formula  space group  case  functional  remark  result
InIrMgZr  #216  at 300 K  r²SCAN  -  frequency below which heat is carried in 100 nm grains (50%) 67 cm-1; frequency below which heat is carried in 100 nm grains (90%) 139 cm-1
Cs4O4Zr  #14  at 300 K  r2SCAN+rVV10  -  frequency below which heat is carried in 100 nm grains (50%) 28 cm-1; frequency below which heat is carried in 100 nm grains (90%) 266 cm-1
Cl5O6Si2Tb3  #12  -  r²SCAN  has imaginary modes  electronic permittivity 3.03; refractive index 1.74; birefringence 0.053; reflectance below the gap 0.073; electronic polarisability 30.2 Å³ per formula unit; highest polar longitudinal frequency 1152 cm-1
La2ScVO6  P21/c  -  r2SCAN+U  -  mean phonon frequency (La) 127 cm-1; mean phonon frequency (Sc) 307 cm-1; mean phonon frequency (V) 303 cm-1; mean phonon frequency (O) 385 cm-1